Simulation summary

## polar orthorhombic HfO2 (space group Pca2_1) with 3.12% of the cations replaced by La and 3.12% by Nb, stress-free, one quasi-random Hf30LaNbO64 cell
HSE06 results
mean static permittivity (at fixed strain): 22.1
static permittivity along the long axis a (at fixed strain): 19.3
static permittivity along b (at fixed strain): 24.1
static permittivity along the polar axis c (at fixed strain): 22.9